We ran PBEsol on HSE06 geometries on Co on the Ti site in rutile TiO2 (charge +2, spin 3/2, about Cs symmetry, nucleus: Ti with 6 O at 1.82 to 2.17 Å, 2.17 Å from the atom with the most spin) (remark: a lower, rearranged state exists) and found that its Voronoi spin population of the atom is -0.022 electrons.
We ran DD-PBE0 on HSE06 geometries on Ca on the Zr site complexed with F on the O site in baddeleyite (ZrO2) (charge 0, spin 1/2, on the O site with 3 Zr at a mean 2.09 Å, about C1 symmetry, nucleus: Ca with 1 F at 2.23 Å and 6 O at 2.26 to 2.40 Å, part of the defect, 2.36 Å from the atom with the most spin) (remark: this charge is never the stable one) and found that its Voronoi spin population of the atom is 0.015 electrons.
When Ga on Si's site next to interstitial K in α-quartz SiO2 [P3221] (charge +1, spin 1/2, about C1 symmetry, nucleus: Si with 4 O at 1.60 to 1.62 Å, 3.53 Å from the atom with the most spin) is calculated with r²SCAN on HSE06 geometries (remark: HSE06, which gave the structure, may spread the hole too far), the Voronoi spin population of the atom is -0.001 electrons.
When Hg on Mg's site in MgO [Fm-3m] (charge +2, spin 1, about Oh symmetry, nucleus: Hg with 6 O at 2.15 to 2.16 Å, part of the defect and with the most spin) is calculated with PBEsol on HSE06 geometries, the Voronoi spin population of the atom is 0.392 electrons.
We ran r²SCAN on HSE06 geometries on substitutional Co in cubic diamond (C) (charge 0, spin 1/2, about C2v symmetry, nucleus: Co with 4 C at 1.73 to 1.75 Å, part of the defect and with the most spin) and found that its Voronoi spin population of the atom is 0.506 electrons.
When Nb on the Sn site complexed with a missing Sn atom in rutile SnO2 [P42/mnm] (charge -2, spin 1/2, about C1 symmetry, nucleus: Sn with 6 O at 2.06 to 2.07 Å, 3.56 Å from the atom with the most spin) is calculated with PBEsol on HSE06 geometries, the Voronoi spin population of the atom is -0.001 electrons.
We ran r²SCAN on HSE06 geometries on Sn on the Hf site complexed with W on the Hf site in monoclinic HfO2 (charge +1, spin 1/2, about C1 symmetry, nucleus: Hf with 7 O at 2.04 to 2.29 Å, 3.42 Å from the atom with the most spin) and found that its Voronoi spin population of the atom is 0.006 electrons.
We ran PBEsol on HSE06 geometries on Zr on Ga's site in zinc-blende GaAs [F-43m] (charge 0, spin 1/2, about D2 symmetry, nucleus: Zr with 4 As at 2.61 Å, part of the defect and with the most spin) and found that its Voronoi spin population of the atom is 0.619 electrons.
When Si on Hf's site next to Si on Hf's site in HfSiO4 [I41/amd] (charge +1, spin 1/2, about C1 symmetry, nucleus: Si with 4 O at 1.59 to 1.68 Å, part of the defect, 3.97 Å from the atom with the most spin) is calculated with HSE06, the Voronoi spin population of the atom is 0.000 electrons.
We ran r²SCAN on HSE06 geometries on N on the O site complexed with a missing Y atom in cubic Y2O3 [Ia-3] (charge -1, spin 1/2, on the Y site with 6 O at a mean 2.28 Å, about C1 symmetry, nucleus: Y with 5 O at 2.25 to 2.30 Å and 1 N at 2.41 Å, 2.41 Å from the atom with the most spin) (remark: this charge is never the stable one) and found that its Voronoi spin population of the atom is 0.004 electrons.
We ran HSE06 on Cr on Si's site in 3C-SiC [F-43m] (3C polytype, charge +1, spin 1/2, about D2d symmetry, nucleus: Cr with 4 C at 1.89 to 1.90 Å, part of the defect and with the most spin) and found that its Voronoi spin population of the atom is 1.263 electrons, its integrated s spin density inside the atomic PAW sphere is 0.013 electrons, its p contribution to the site's PAW-sphere spin magnetisation is -0.010 electrons and its d-orbital spin population in the atom's PAW sphere is 1.245 electrons.
When P on the Si site complexed with a missing O atom in zircon (ZrSiO4) (charge 0, spin 1/2, about Cs symmetry, nucleus: P with 3 O at 1.60 to 1.63 Å, part of the defect, 3.08 Å from the atom with the most spin) is calculated with DD-PBE0 on HSE06 geometries, the Voronoi spin population of the atom is 0.101 electrons.
We ran HSE06 on Pt on the Ti site in tetragonal SrTiO3 [I4/mcm] (charge +1, spin 1/2, about C1 symmetry, nucleus: Ti with 6 O at 1.84 to 2.07 Å, 3.98 Å from the atom with the most spin) (remark: some of the distortion may be the host's own) and found that its Voronoi spin population of the atom is -0.004 electrons, its p contribution to the site's PAW-sphere spin magnetisation is -0.001 electrons and its d-orbital spin population in the atom's PAW sphere is -0.004 electrons.
When substitutional N complexed with substitutional Se in diamond cubic Si (charge 0, spin 1/2, about C3v symmetry, nucleus: Si with 4 Si at 2.36 Å, 5.88 Å from the atom with the most spin, mean of 6 alike) is calculated with PBEsol on HSE06 geometries (remark: the cell is far too small for this state; sensitive to the k-mesh), the Voronoi spin population of the atom is 0.007 electrons.
We ran PBEsol on HSE06 geometries on Ta on the Hf site complexed with Y on the Hf site in HfZrO4 [Pc] (polar orthorhombic phase, Hf and Zr in alternate (001) planes, charge +1, spin 1/2, about C1 symmetry, nucleus: Hf with 7 O at 2.09 to 2.28 Å, 2.12 Å from the atom with the most spin) (remark: a lower, rearranged state exists) and found that its Voronoi spin population of the atom is -0.007 electrons.
When Mn on the Ga site in zinc-blende GaP (charge 0, spin 2, about C3v symmetry, nucleus: P with 3 Ga at 2.35 to 2.37 Å and 1 Mn at 2.42 Å, 2.42 Å from the atom with the most spin) is calculated with DD-PBE0 on HSE06 geometries, the Voronoi spin population of the atom is -0.129 electrons.